First-principles data

formula & symmetry & system & theory & remark & result & experiment \\
\hline
monoclinic (H3O)UO2(PO4) & P21/c & - & r2SCAN+rVV10 & - & density 4.13 g/cm³; energy above competing phases 6 meV/atom; cohesive energy 5.24 eV/atom & - \\
rhombohedral CaTa3C4 & R-3m & - & r²SCAN & - & density of C p states at the Fermi level 0.109 per eV per atom of any kind & - \\
monoclinic Cr2F5 & C2/m & - & r2SCAN+U & - & density 3.17 g/cm³; energy above competing phases 53 meV/atom & - \\
tetragonal PrBi2O4I & P4/mmm & - & GGA-PBE & 4f moments left out & net moment 0.00 μB/atom & - \\
CdMn4O5 & R-3m & - & r2SCAN+U & - & net moment 0.00 μB/atom & - \\
cubic HfNbRu2 & Fm-3m & - & GGA-PBE & - & density 11.90 g/cm³; energy above competing phases 22 meV/atom; cohesive energy 7.19 eV/atom; states at Fermi level 0.92 per eV per atom & - \\
Cs4Na2Se3 & Cmcm & - & GGA-PBE & - & density 3.42 g/cm³; energy above competing phases 87 meV/atom; cohesive energy 2.45 eV/atom & - \\
tetragonal NaMnCl3 & I-4 & - & r2SCAN+U & - & density 2.19 g/cm³ & NaMnCl3 (ilmenite type, R-3): density 2.62 g/cm³ (293 K, immersion in toluene) \\
cubic MnCuAl2 & Fm-3m & spin-paired calculation & r²SCAN & - & density 5.80 g/cm³; cohesive energy 3.62 eV/atom; states at Fermi level 0.534 per eV per atom & - \\
KNa2LiBe2F8 & P-3m1 & - & GW (G0W0@r2SCAN) & - & theoretical band gap 12.65 eV & - \\
rhombohedral PbMnCl6 & R-3 & - & r2SCAN+U & - & net moment 0.00 μB/atom & - \\
cubic LaMn3Rh4O12 & Im-3 & - & r2SCAN+U & - & spin polarisation of a current along its best direction 0.0 %; largest altermagnetic splitting 0.00 eV; mean altermagnetic splitting 0.000 eV & - \\